Simulation summary

## trigonal Ba2Rh in No. 164, neutral C in an interstitial position (C_{i}), Ba-rich limit, 36-atom supercell
hybrid DFT (HSE06) results
remark: doubtful: it includes the strain energy of another functional's geometry
E_f: 0.51 eV